Within HSE06, Ga15 Mo1 N16 (space group Cm, #8) is found to have a calculated bandgap of 0.21 eV.

Within the study of a defect (r²SCAN+rVV10, along one configuration coordinate), O on F's site in NiPdF8 (space group C2) is found to have an acceptor-related photoluminescence bandwidth (room temperature) of 0.19 eV.

a fluorite-type PtIn2(211) slab was studied in r²SCAN, where its WF equals 4.24 eV.

Within r²SCAN, Au1 Bi1 K2 (space group Cmcm, #63) is found to have a D_calc of 5.66 g/cm3, a decomposition energy (negative if stable) of -29 meV per atom and a cohesive energy E_c of 2.38 eV/atom.

Nb4 O5 (space group Cmmm, #65) was studied in r²SCAN, where its B_0 equals 229 GPa.

Ba1 Cu7 Hg1 In7 O16 (space group C2/m, #12) was studied in HSE06, where its mean atomic volume equals 14.6 A^3/atom.

N3 Nb1 Ta1 (space group Pmmn, #59) was studied in r²SCAN, where its mean atomic volume equals 10.2 A^3/atom.

Within r²SCAN, Mn4 N5 Sc1 (space group P3m1, #156) is found to have a largest atomic magnetic moment of 3.22 μB, a magnetization of 0.00 T, an abs((N_↑ − N_↓)/(N_↑ + N_↓)) at E_F of 0.00 % and an energy of the lowest non-ferromagnetic order relative to the ferromagnetic state of -179 meV per magnetic atom.

Within r²SCAN+rVV10, Cd30 In1 Ru1 Se8 Te24 (space group Cmm2, #35) is found to have a mean atomic volume of 32.8 A^3/atom.

Within r²SCAN, Al3 Cu1 N5 P1 (space group P2_1, #4) is found to have a ΔH_f of -1.11 eV/atom.

Within HSE06, Al16 O40 Os1 Ti7 (space group Pmm2, #25) (remark: the magnetic order is undecided) is found to have a largest atomic magnetic moment of 0.97 μB and a magnetization of 0.04 T.

The (0001) surface plane of Cr18Si5O33(CH3)5(BO3) (space group R3, #146) was studied in r²SCAN+U+rVV10, where its surface formation energy equals 0.05 J/m².